Calculated properties

We ran LDA on Ge4S2TeSe (Pm) and found that its calculated bandgap energy is 0.46 eV.
Measurements on bulk MgO (rock-salt, Fm-3m) find a band gap of 8.0 eV (approximate value). We ran HSE06@PBE on the (110) surface of MgO (Fm-3m) (4.5 Å film) and found that its calculated bandgap energy is 2.89 eV.